DFT results

## (331) Heusler ScPd₂Al surface
DFT-LDA results
work function: 3.90 eV

## (101) TiV₂N surface [No. 20]
r2SCAN meta-GGA results
work function: 3.61 eV